PBEsol+SOC run on tetragonal Sc₅CoAg₄ (space group P4/mmm, #123), (110) slab, 4.6 Å thick film finished: density of states within about 0.2 eV of the Fermi level = 1.042 states/eV per atom, largest spin moment on one atom = 0.001 μB
r²SCAN+rVV10 run on BaNi3P2 (space group C2/m), (100) surface, 6.6 Å film finished: density of states within about 0.2 eV of the Fermi level = 0.599 states/eV per atom
DFT-LDA run on NaCl-type silver monofluoride, (001) slab, 12.2 Å thick film finished: density of states within about 0.2 eV of the Fermi level = 0.473 states/eV per atom
r2SCAN meta-GGA run on tetragonal CoPt₅Ni₄ (space group P4/mmm, #123), (110) slab, 7.6 Å thick film finished: density of states within about 0.2 eV of the Fermi level = 1.012 states/eV per atom, spin polarisation near the Fermi level = -56.10 %, largest spin moment on one atom = 2.287 μB